Simulation summary

Within DD-PBE0 on HSE06 geometries, a complex of a W atom occupying a Hf lattice site and a N atom occupying an O lattice site in ordered Hf$_{0.5}$Zr$_{0.5}$O$_{2}$ [Pc, No. 7] (polar orthorhombic phase, Hf and Zr in alternate (001) planes, charge -1, spin 1, on the O site with 2 Hf and 2 Zr at a mean 2.19 Å, about C1 symmetry, nucleus: Zr with 6 O at 2.11 to 2.33 Å and 1 N at 2.18 Å, 3.35 Å from the atom with the most spin) (remark: not checked against measurements) is found to have a quadrupole interaction constant eQV_zz/h for zirconium-91 of 29.9 MHz.
A complex of a Nb atom occupying a Zr lattice site and a N atom occupying an O lattice site in monoclinic ZrO$_{2}$ [P2$_{1}$/c, No. 14] (charge -1, spin 1/2, on the O site with 4 Zr at a mean 2.21 Å, about C1 symmetry, nucleus: Zr with 7 O at 2.05 to 2.28 Å, 3.43 Å from the atom with the most spin) was studied in HSE (remark: not checked against measurements), where its quadrupole interaction constant eQV_zz/h for zirconium-91 equals -21.3 MHz and its EFG asymmetry parameter η equals 0.14.
A complex of a Si vacancy and an O vacancy in zircon (ZrSiO$_{4}$) (charge -3, spin 1/2, about Cs symmetry, nucleus: Zr with 7 O at 2.00 to 2.36 Å, 3.71 Å from the atom with the most spin) was studied in HSE (remark: not checked against measurements; the sign means little, as η is near 1), where its quadrupole interaction constant eQV_zz/h for zirconium-91 equals -48.2 MHz and its EFG asymmetry parameter η equals 0.97.